[ωB97M-V/C-PCM//B3LYP-D4] silicon nitride wet-etch step in which aqueous H3O⁺ breaks the Si-N bond of the model cluster Si(NH2)F2-NH2 by acid hydrolysis, with 3 extra explicit water molecules and 1 M etchant, via an associative route (remark: this method missed its lab check; another path, with a much lower barrier, may be taken instead; ωB97M-V's Si-N barriers are far below those from measured etch rates): Gibbs energy of activation at 25 °C taken as the largest increase from the reactants or any preceding minimum = 67.5 kJ/mol, log10 k (Eyring, per bond, k in s⁻¹, 25 °C, 1 M etchant) = 1.0